- C2H4Ba2F2O6S2 in P21/c: r²SCAN+rVV10 electrons per atom (filled shells, Ba 5p) 5.9, band centre from the valence band top (filled shells, Ba 5p) -9.60 eV, electrons per atom (filled shells, H 1s) 0.7, band centre from the valence band top (filled shells, H 1s) -4.81 eV, electrons per atom (filled shells, C 2p) 3.3, band centre from the valence band top (filled shells, C 2p) -4.29 eV
- monoclinic Y$_{6}$CuSe$_{3}$S$_{2}$ in #12: DFT (r2SCAN) elastic constant (C11) 138 GPa, elastic constant (C12) 39.4 GPa, elastic constant (C13) 53.0 GPa, elastic constant (C22) 139 GPa, elastic constant (C23) 53.8 GPa, elastic constant (C33) 122 GPa
- monoclinic La$_{3}$Pt$_{4}$Au$_{2}$ in #12: DFT (r2SCAN) absorption of a small sphere in water (400 to 700 nm) 12 μm²/μm³, absorption of a small sphere in water (700 to 1350 nm) 6.6 μm²/μm³
- Ca2NiAl4Sn2 in I4/mmm: DFT (r2SCAN) interband ε2 (3 eV) 22, interband ε2 (5 eV) 7.5